Computed values

Formula & Functional & Remark & Result \\
\hline
surface reaction MoO2I2_ads → MoO2I_ads + I_ads on single-crystal Mo(110) & harmonic transition-state theory on rev-vdW-DF2 & this method missed its lab check on barriers; it probably has a faster way to split & 200 °C forward rate constant, log10(k/s⁻¹) 9.0; 300 °C forward rate constant, log10(k/s⁻¹) 9.6; 400 °C forward rate constant, log10(k/s⁻¹) 10.1; log10 of the reaction probability per gas-surface collision at 300 °C 0.0 \\
surface reaction CH3C(CH)CHC(CH3)CH2O_ads → CH3C(C)CHC(CH3)CH2O_ads + H_ads on single-crystal Ru(10-11) & optB88-vdW//rev-vdW-DF2 & not checked against measurements & reaction energy at infinite separation of the adsorbed species -0.44 eV \\